Simulation summary

Calculations on one substitutional nickel atom on the molybdenum sublattice 2.4 Å below the hexagonal MoSi₂(101̄1) surface terminated by silicon with rev-vdW-DF2 yield a perpendicular height of nickel measured from the outermost atoms of the clean surface of -2.53 Å, a shift of Ni from its lattice site of 0.26 Å, a distance between Ni and the closest Si atom of 2.42 Å, a q_Bader(Ni) of -0.27 e and a largest atomic displacement in the host lattice of 0.37 Å.
Calculations on Ni in place of one Si atom 4.6 Å below the Si/Ti-terminated C54-TiSi2(131) surface (axes a < b < c) with rev-vdW-DF2 yield a perpendicular height of nickel measured from the outermost atoms of the clean surface of -4.55 Å, a shift of Ni from its lattice site of 0.04 Å, a distance between Ni and the closest Si atom of 2.43 Å, a distance between Ni and the closest Ti atom of 2.59 Å, a q_Bader(Ni) of -0.55 e and a largest atomic displacement in the host lattice of 0.19 Å.